HfZrAg₂Cu₂Al₂ (space group P4̄m2, #115), cell parameters taken from HfZrPd₂Cu₂Al₂; WC; DOS near EF (about ±0.2 eV): 0.331 states/eV per atom
intermetallic ZrNi₆Al (space group P4/mmm, #123), +3% biaxial strain in (110), no Poisson relaxation; DFT-r2SCAN; DOS near EF (about ±0.2 eV): 0.767 states/eV per atom; strain energy: 27.90 meV atom⁻¹; mean in-plane stress σ∥ (positive = tensile): 11.60 GPa
intermetallic LiCu₆In (space group P6̄m2, #187); DFT-PBEsol; DOS near EF (about ±0.2 eV): 0.232 states/eV per atom; isotropic shear modulus μ (Hill approximation): 44.36 GPa; Hill-averaged Young's modulus: 118.3 GPa; elastic modulus C11: 179.4 GPa; elastic modulus C12: 102.5 GPa; elastic modulus C13: 67.95 GPa
NbMo4Pt2Ru (space group P-4m2); SOGGA11; DOS near EF (about ±0.2 eV): 0.619 states/eV per atom
Ta₆Te₃S (space group Amm2, #38), [010] axis strained uniaxially by -3%; vdW-DF; DOS near EF (about ±0.2 eV): 0.583 states/eV per atom
NaSe₂F₂ (space group C2/m, #12); DFT-HSE06; DOS near EF (about ±0.2 eV): 0.061 states/eV per atom; isotropic shear modulus μ (Hill approximation): 12.31 GPa; Hill-averaged Young's modulus: 29.81 GPa; ν (Hill average): 0.210; longitudinal sound velocity vl (polycrystalline): 2.995 km/s; shear sound speed (polycrystalline): 1.814 km/s
V₂TiSiC₄ (space group P3m1, #156), [0001] axis strained uniaxially by +0.75%; DFT-PBEsol; DOS near EF (about ±0.2 eV): 0.529 states/eV per atom; strain energy: 0.480 meV atom⁻¹; uniaxial stress σ (positive in tension): 1.738 GPa
Zr₂Ti₃VO₂ (zirconium titanium vanadium oxide) (space group Imm2, #44); HSE12s; DOS near EF (about ±0.2 eV): 0.471 states/eV per atom
intermetallic TaAu₂ (space group P6₃/mmc, #194), cell parameters taken from TaRh₂; r²SCAN+SOC; DOS near EF (about ±0.2 eV): 0.538 states/eV per atom
intermetallic Hf₄RhZn (space group P4/mmm, #123), under biaxial strain of +1% in the (001) plane; DFT-PBEsol; DOS near EF (about ±0.2 eV): 0.612 states/eV per atom; strain energy: 1.929 meV atom⁻¹; mean in-plane stress σ∥ (positive = tensile): 1.776 GPa
Pd₂Si (palladium silicide) (space group R3̄m, #166); optB86b-vdW; DOS near EF (about ±0.2 eV): 0.246 states/eV per atom; structural energy difference relative to the P6̄2m form: 98.69 meV atom⁻¹
intermetallic InGa (space group Fd3̄m, #227); PBEsol+SOC; DOS near EF (about ±0.2 eV): 0.455 states/eV per atom
V₄C₂PS (space group P6̄m2, #187); DFT-PBEsol; DOS near EF (about ±0.2 eV): 0.559 states/eV per atom; isotropic shear modulus μ (Hill approximation): 142.7 GPa; Hill-averaged Young's modulus: 355.5 GPa; elastic modulus C11: 392.0 GPa; elastic modulus C12: 112.9 GPa; elastic modulus C13: 178.9 GPa
intermetallic HfTaZn (space group Ima2, #46); DFT-PBEsol; DOS near EF (about ±0.2 eV): 0.729 states/eV per atom; isotropic shear modulus μ (Hill approximation): 66.49 GPa; Hill-averaged Young's modulus: 174.2 GPa; direction-averaged ωp: 3.189 eV; direction-averaged ρλ: 17.63 10⁻¹⁶ Ω m²; ν (Hill average): 0.310
Ga₅N₂PSbAs (space group Cm, #8); DFT-PBEsol; DOS near EF (about ±0.2 eV): 0.106 states/eV per atom
intermetallic TaAgNiCu (space group I4̄m2, #119); DFT-r2SCAN; DOS near EF (about ±0.2 eV): 0.922 states/eV per atom; average Fermi velocity: 2.062 10⁵ m/s; direction-averaged ωp: 3.146 eV; intraband plasma energy for polarisation parallel to the basal plane: 3.395 eV; intraband plasma frequency ωp (E ∥ c): 2.575 eV; direction-averaged ρλ: 14.33 10⁻¹⁶ Ω m²
CaAlSb (space group I4/mmm), on the lattice of CaMgSb; DFT (LDA); DOS near EF (about ±0.2 eV): 0.521 states/eV per atom
intermetallic CuAg (space group P6/mmm, #191); r²SCAN+D3(BJ)-ATM; DOS near EF (about ±0.2 eV): 0.298 states/eV per atom
TaNbV₂C₂ (tantalum niobium vanadium carbide) (space group P3m1, #156); DFT-PBEsol; DOS near EF (about ±0.2 eV): 0.481 states/eV per atom; isotropic shear modulus μ (Hill approximation): 90.73 GPa; Hill-averaged Young's modulus: 241.7 GPa; elastic modulus C11: 452.2 GPa; elastic modulus C12: 147.5 GPa; elastic modulus C13: 127.4 GPa
IrGe₂ (iridium germanide) (space group Pnnm, #58); DFT-r2SCAN; DOS near EF (about ±0.2 eV): 0.390 states/eV per atom
ZrSi2-type HfGe₂, +1.5% biaxial strain in (001), no Poisson relaxation; DFT-PBEsol; DOS near EF (about ±0.2 eV): 0.271 states/eV per atom; strain energy: 6.316 meV atom⁻¹; mean in-plane stress σ∥ (positive = tensile): 3.738 GPa
Si₅C (space group P3m1, #156), at 4 GPa; DFT (LDA); DOS near EF (about ±0.2 eV): 0.156 states/eV per atom
Sr₂Pt₃Ge (strontium platinum germanide) (space group R3̄m, #166); DFT-HSE06; DOS near EF (about ±0.2 eV): 0.387 states/eV per atom; isotropic shear modulus μ (Hill approximation): 37.17 GPa; Hill-averaged Young's modulus: 100.1 GPa; elastic modulus C11: 186.9 GPa; elastic modulus C12: 64.79 GPa; elastic modulus C13: 71.25 GPa
intermetallic ScAgCd₂ (space group Fm3̄m, #225), +1.6% biaxial strain in (111), no Poisson relaxation; HSEsol; DOS near EF (about ±0.2 eV): 0.389 states/eV per atom; average Fermi velocity: 6.695 10⁵ m/s; strain energy: 6.132 meV atom⁻¹; mean in-plane stress σ∥ (positive = tensile): 3.072 GPa